Computed values

formula & space group & system & theory & result & expt. \\
\hline
rhombohedral ordered Sc$_{0.6}$Al$_{0.4}$N & R$\bar{3}$m & uniaxial strain ∥ [0001]: -1% & DFT (PBEsol) & a-axis length 3.059 Å; c-axis length 36.96 Å; density ρ 4.306 g cm⁻³; average distance from each atom to its closest neighbor 2.141 Å; distance from aluminum to the closest atom in its first coordination shell 2.085 Å; distance from Al to its farthest first-shell neighbor 2.106 Å & - \\
cubic perovskite PbSnO$_3$ & - & under 3 GPa pressure & DFT (PBEsol) & a-axis length 4.051 Å; density ρ 9.337 g cm⁻³; average distance from each atom to its closest neighbor 2.194 Å; distance from tin to the closest atom in its first coordination shell 2.026 Å; distance from Sn to its farthest first-shell neighbor 2.026 Å; volumetric strain -1.745 % & PbSnO3 (phase not stated) at ambient pressure: density = 8.1 g/cm³ \\
monoclinic TiSnS$_2$Se$_2$ & Cm & uniaxial strain ∥ [100]: -1.2% & DFT (PBE) & a-axis length 12.56 Å; unit-cell parameter b 7.682 Å; c-axis length 7.129 Å; density ρ 4.458 g cm⁻³; average distance from each atom to its closest neighbor 2.489 Å; distance from sulfur to the closest atom in its first coordination shell 2.321 Å & - \\
cubic perovskite BaSnO$_3$ & - & Pm-3m starting model & DFT (PBEsol) & a-axis length 4.135 Å; density ρ 7.141 g cm⁻³; average distance from each atom to its closest neighbor 2.239 Å; shortest distance between tin and a neighbouring atom 2.067 Å & a = 4.117 Å (cubic), density = 7.24 g/cm³ \\
monoclinic Ge$_2$Sb$_2$Te$_5$ & Cm & uniaxial strain ∥ [001]: +3% & DFT (r2SCAN) & a-axis length 13.81 Å; unit-cell parameter b 6.084 Å; c-axis length 9.863 Å; density ρ 5.844 g cm⁻³; average distance from each atom to its closest neighbor 2.818 Å; distance from tellurium to the closest atom in its first coordination shell 2.702 Å & unstrained Ge2Sb2Te5 (trigonal, P-3m1): density = 6.441 g/cm³ (X-ray density) \\
tetragonal InLiO & P4$_2$22 & under 4 GPa pressure & DFT (PBE) & a-axis length 6.256 Å; c-axis length 4.929 Å; density ρ 4.744 g cm⁻³; average distance from each atom to its closest neighbor 1.932 Å; distance from indium to the closest atom in its first coordination shell 2.253 Å; distance from In to its farthest first-shell neighbor 2.253 Å & - \\
trigonal AuBiSeTe & P3m1 & under 2 GPa pressure & DFT (PBE) & a-axis length 4.368 Å; c-axis length 7.507 Å; density ρ 8.200 g cm⁻³; average distance from each atom to its closest neighbor 2.770 Å & - \\
monoclinic HfZr$_2$Ti$_3$N$_6$ & Cm & ε$_{biax}$ = +1.5% in the (001) plane & DFT (r2SCAN) & a-axis length 16.39 Å; unit-cell parameter b 3.173 Å; c-axis length 5.393 Å; density ρ 7.410 g cm⁻³; average distance from each atom to its closest neighbor 2.169 Å; distance from nitrogen to the closest atom in its first coordination shell 2.087 Å & - \\
tetragonal CuMnSb & I$\bar{4}$m2 & - & DFT (PBEsol) & a-axis length 4.243 Å; c-axis length 5.939 Å; density ρ 7.462 g cm⁻³; average distance from each atom to its closest neighbor 2.589 Å; distance from copper to the closest atom in its first coordination shell 2.589 Å; distance from Cu to its farthest first-shell neighbor 2.589 Å & - \\
cubic HfPd$_5$ & F$\bar{4}$3m & under 10 GPa pressure & DFT (PBE) & a-axis length 7.212 Å; density ρ 12.58 g cm⁻³; average distance from each atom to its closest neighbor 2.693 Å; distance from hafnium to the closest atom in its first coordination shell 2.991 Å; distance from Hf to its farthest first-shell neighbor 3.123 Å; volumetric strain -5.039 % & - \\
hexagonal WPBr & P$\bar{6}$m2 & - & PBE+D3(BJ) & a-axis length 3.169 Å; c-axis length 12.27 Å; density ρ 9.172 g cm⁻³; average distance from each atom to its closest neighbor 2.546 Å & - \\
CdI2-type PtSe$_2$ & - & under 1 GPa pressure & PBE+D3(BJ) & a-axis length 3.766 Å; c-axis length 4.759 Å; density ρ 10.03 g cm⁻³; average distance from each atom to its closest neighbor 2.522 Å; distance from platinum to the closest atom in its first coordination shell 2.522 Å; distance from Pt to its farthest first-shell neighbor 2.522 Å & PtSe2 (CdI2 type (C6), P-3m1) at ambient pressure: a = 3.72, c = 5.06 Å; PtSe2 (P-3m1) at ambient pressure: density = 9.53 g/cm³ \\